First-principles data

Crystal & Symmetry & System & Method & Remark & Surface energy σ [J/m2] & measured \\
\hline
(010)-oriented TiTaAgAl$_{3}$ surface & Amm2, #38 & 4.0 Å thick film & PBE & - & 1.72 & - \\
VCrH & Cm & (010) surface, 7.2 Å film & MACE-MPA-0 (machine-learned potential) & - & 2.78 & - \\
TiNbO4 & I-4m2 & (100) surface, 7.8 Å film & RPBE & doubtful: it includes the strain energy of another functional's geometry & 0.43 & - \\
KSnAs & P63mc & (10-10) surface, 7.1 Å film & r2SCAN & - & 0.58 & - \\
(0001)-oriented GeSb$_{2}$Te$_{4}$ surface & R-3m, #166 & 12.9 Å thick film & PBE & - & 0.31 & - \\
(11-20)-oriented SrMg$_{2}$Bi$_{2}$ surface & P-3m1, #164 & 4.8 Å thick film & PET-MAD-S 1.6+D3(BJ) (machine-learned potential) & - & 0.65 & - \\
(10-10)-oriented dhcp Al surface & P6$_{3}$/mmc, #194 & 9.9 Å thick film & MEAM (force field) & - & 0.65 & Al (Fm-3m): mean surface energy = 1.14 J/m² (at 23-32% of melting temperature, possibly oxidized surface, void annealing) \\
(100)-oriented Pb$_{5}$S$_{4}$Se surface & C2/m, #12 & 18.5 Å thick film & revTPSS & doubtful: it includes the strain energy of another functional's geometry & 0.45 & - \\
(10-10)-oriented Na$_{3}$Cl$_{2}$I surface & P-3m1, #164 & 11.0 Å thick film & vdW-DF2 & doubtful: it includes the strain energy of another functional's geometry & 0.47 & - \\
(11-20)-oriented In$_{2}$GaAlP$_{4}$ surface & P3m1, #156 & 6.1 Å thick film & r2SCAN+SOC & doubtful: it includes the strain energy of another functional's geometry & 0.75 & - \\
(100)-oriented NaAlGe surface & P4/nmm, #129 & 10.5 Å thick film & PET-OMat-S (machine-learned potential) & - & 0.55 & - \\
(100)-oriented HfTiSi$_{2}$ surface & Pmn2$_{1}$, #31 & 5.5 Å thick film & PET-OMat-S (machine-learned potential) & - & 1.82 & - \\